Calculated properties

r2SCAN predicts that HfZrAl (Amm2, #38) (1/1 SL) has a mean separation ⟨d⟩ between zirconium and its 12 closest neighbors of 3.074 Å.